BP (space group R3m), O substituting for P, 1 in 25; LDA (remark: doubtful: it includes the strain energy of another functional's geometry); substitution energy: -0.92 eV
Cu4RbS3 (space group P4/mmm, No. 123), potassium atom occupying a rubidium lattice site, 1/4 substitution; PET-MAD-S 1.6 (machine-learned potential); substitution energy: 0.02 eV
CdS (space group P63mc), Se at the S position (Se_{S}) (site 2 of 4), 1 in every 24 substituted; rev-vdW-DF2 (remark: doubtful: it includes the strain energy of another functional's geometry); substitution energy: 0.34 eV
Ta3CN2 (space group R32), Mo substituting for Ta, 1 in 12; PET-MAD-S 1.6 (machine-learned potential); substitution energy: 1.06 eV
orthorhombic BaBr2 (space group Pnma), Se substituting for Br (3-fold site), 1 in 16; r²SCAN; substitution energy: 2.62 eV
ScBSe3 (space group I-4m2), Ge at the B position (Ge_{B}), (001) biaxial strain ε_∥ = -1.5% (ordered-cell indexing), 1 of 5 sublattice sites; rVV10 (remark: doubtful: it includes the strain energy of another functional's geometry); substitution energy: -0.98 eV
ordered Sc0.8In0.2N (space group C2/m), C at the N position (C_{N}) (next to 1 In and 5 Sc), 1 in every 15 substituted; GGA-PBEsol (remark: doubtful: it includes the strain energy of another functional's geometry); substitution energy: 3.95 eV
CdZn5O6 (space group Pmm2), In at the Zn position (In_{Zn}) (site 1 of 3), 1 in every 10 substituted; GGA-PBE; substitution energy: 0.37 eV
RhPt2 (space group P-3m1), Au at the Rh position (Au_{Rh}), biaxially strained by +1.5% in the (0001) plane ({111} in cubic notation), substituted fraction 1/9; vdW-DF (remark: doubtful: it includes the strain energy of another functional's geometry); substitution energy: 0.54 eV
Zr3N2 (space group R-3c), O at the N position (O_{N}), 1 in every 12 substituted; r²SCAN; substitution energy: -1.96 eV
AlB2-type TaB2 (space group P6/mmm), Hf at the Ta position (Hf_{Ta}), +0.75% biaxial strain in the (0001) plane, 1/8 doping; LAK; substitution energy: -1.25 eV
SnSSe (space group P3m1), Bi at the Sn position (Bi_{Sn}) (next to 6 S), 1 in every 8 substituted; LDA; substitution energy: 1.10 eV
ordered Hf0.5Ti0.5SSe, Cl at the S position (Cl_{S}) in a sheet, 1 in every 12 substituted; MACE-MPA-0 (machine-learned potential); substitution energy: -0.96 eV
TiMoN2 (space group P-3m1), O at the N position (O_{N}), 1 in every 18 substituted; WC (remark: doubtful: it includes the strain energy of another functional's geometry); substitution energy: -1.64 eV
GeSi6C (space group Pm), As substituting for Ge, 1 in 4; PET-MAD-S 1.6 (machine-learned potential); substitution energy: 0.15 eV
alpha-Co (space group P63/mmc), Fe on a lattice site (Fe_{Co}), 1 in every 36 substituted; PET-OMat-S (machine-learned potential); substitution energy: 0.06 eV
GeSi3C3Sn (space group P3m1), In at the Ge position (In_{Ge}), 1 in every 4 substituted; PET-OMat-S (machine-learned potential); substitution energy: 0.00 eV
MoS2, In at the Mo position (In_{Mo}) in a sheet, 1 in every 12 substituted; GGA-PBE (remark: doubtful: it includes the strain energy of another functional's geometry); substitution energy: 5.22 eV
ThWB4 (space group Cmmm), Mo at the W position (Mo_{W}), 1 in every 4 substituted; r²SCAN; substitution energy: -0.27 eV
ordered Ge0.5Si0.5O2 (space group P-421m), Sb at the Ge position (Sb_{Ge}), 1 in every 4 substituted; revPBE+D3(BJ); substitution energy: 3.76 eV
AgGaNBr (space group R3m), Si at the Ga position (Si_{Ga}), 1 in every 7 substituted; GGA-PBE (remark: doubtful: it includes the strain energy of another functional's geometry); substitution energy: -0.21 eV
Ta2WMoS8 (space group P1), Cl substituting for S (site 2 of 8), 1 in 16; GGA-PBE (remark: doubtful: it includes the strain energy of another functional's geometry); substitution energy: -0.36 eV
In3NPAs (space group P3m1), S at the N position (S_{N}), 1 in every 4 substituted; GGA-PBE; substitution energy: -2.59 eV
α-Si3N4, Ge at the Si position (Ge_{Si}) (site 2 of 2), 1 in every 12 substituted; LDA (remark: doubtful: it includes the strain energy of another functional's geometry); substitution energy: 2.51 eV
gamma-Ge3N4, S at the N position (S_{N}), 1 in every 16 substituted; LDA (remark: doubtful: it includes the strain energy of another functional's geometry); substitution energy: 2.67 eV
SiGe5C6 (space group P31m), P at the C position (P_{C}) (site 2 of 3), 1 in every 18 substituted; GGA-PBEsol; substitution energy: 1.99 eV
ordered Sn0.5Ge0.5 (space group P3m1), Ga at the Sn position (Ga_{Sn}) (site 3 of 4), 1 in every 16 substituted; rev-vdW-DF2 (remark: doubtful: it includes the strain energy of another functional's geometry); substitution energy: -0.17 eV
MgPbSn2O6 (space group R3), N substituting for O (3-fold site), 1 in 18; GGA-PBE; substitution energy: 4.29 eV
BN, Sn at the B position (Sn_{B}) in a sheet, biaxial ε_∥ = +1.6%, doping level 1 in 16; MACE-MPA-0 (machine-learned potential); substitution energy: 3.80 eV
Ti3CN2 (space group P-3m1), Zr substituting for Ti (next to 6 N), 1 in 12; GGA-PBE; substitution energy: 0.30 eV
SiO2 (space group P1), N at the O position (N_{O}) (site 3 of 8), 1 in every 16 substituted; MACE-MPA-0 (machine-learned potential); substitution energy: 5.06 eV
InAlO3 (space group R32), Pb at the In position (Pb_{In}), 1 in every 8 substituted; RPBE (remark: doubtful: it includes the strain energy of another functional's geometry); substitution energy: 2.62 eV